Simulation summary

rev-vdW-DF2 gives cyclo[C(CC)CCC(CH)CHCH]* on Ru(10-15) a Bader charge on the adsorbate (net) of -1.74 e, a work-function difference between the surface with and without the adsorbate, one adsorbate per 1.35 nm² of -0.30 eV and a highest adsorbate normal-mode frequency (harmonic approximation) of 3071 cm-1.